DFT results

A neutral As monovacancy (V_As) (site 2 of 3) in monoclinic In5GaP3As3 in Cm (relative to the pure elements, supercell of 36 atoms) was studied in PBEsol (remark: doubtful), where its defect formation enthalpy ΔH_f equals 2.44 eV.
Within HISS+SOC, TlSe-type InGaTe2 is found to have a theoretical largest eigenvalue gap in the neighborhood of the Fermi level of 0.284 eV and a theoretical gap between the highest occupied and lowest unoccupied levels of 0.284 eV.